First-principles data

Crystal & Case & Method & Remark & Molecular adsorption energy (negative if bound) [eV] \\
\hline
a-HfO$_{2}$ with a surface OH coverage of 6.7 per nm² & tetraisopropoxohafnium adsorbed on a full inhibitor layer of (dimethylamino)trimethylsilane (bound by SiMe3(NMe2) + H* → SiC3H9* + C2H7N; 2.5 per nm²), less one molecule per cell,, 1.19 nm² supercell & optB88-vdW//r2SCAN+rVV10 & not checked against measurements; one patch of a glass that a learned potential made & -1.59 \\